Experiment gives PbO (P4/nmm) a band gap of 1.96 eV (α, direct). According to GW (G0W0 from HSE06), alpha-lead(II) oxide (space group P4/nmm, #129) has a theoretical widest gap near the Fermi level of 1.930 eV and a theoretical gap between filled and empty levels of 1.930 eV. Experimentally, undoped CuGaS2 (chalcopyrite, I-42d) has a band gap of 2.43 eV (300 K). According to AK13, P(Ga) in chalcopyrite copper gallium sulfide (space group I-42d, #122) (1/8 substitution) has a theoretical widest gap near the Fermi level of 1.234 eV and a theoretical gap between filled and empty levels of 1.234 eV. According to HSE, Cd(Ag) (site 2 of 2) in scandium palladium silver oxide Sc3PdAg3O8 (space group C2/m, #12) (1/6 substitution) (remark: doubtful: the cells may differ in a second way, such as a distortion that only some of them made, so their differences needn't come from the stated change) has a theoretical widest gap near the Fermi level of 1.285 eV. At the r2SCANh level, Mn substituting for Cr (6-fold site) in Cr3AgO8 (space group P-1) (1 in 9) shows a theoretical widest gap near the Fermi level of 1.496 eV, a theoretical gap between filled and empty levels of 1.496 eV, a net spin moment of the cell of 10 μB and a largest spin moment on one atom of 3.442 μB.